DFT results

| compound | space group | method | theoretical density [g/cm³] | average nearest-neighbor distance [Å] | a [Å] | unit-cell edge length c [Å] | average distance between Ta and its 6 nearest neighbours [Å] | average distance between Nb and its 6 nearest neighbours [Å] |
|---|---|---|---|---|---|---|---|---|
| TaNb2Sn3Se6 (tantalum niobium tin selenide) | P-62m | r²SCAN | 6.979 | 2.677 | 5.974 | 9.213 | 2.585 | 2.597 |